[PBEsol] MgPtZn [F-43m, #216]: bulk modulus K = 94 GPa
[PET-OMat-S (machine-learned potential)] Fe₂RuNi₂Cu [C2, #5]: bulk modulus K = 143 GPa
[SevenNet-l3i5 (machine-learned potential)] Zn2Cd2SSeTe2 [Amm2]: bulk modulus K = 46 GPa
[r2SCAN] HfZr₃GaSi [C2, #5]: bulk modulus K = 124 GPa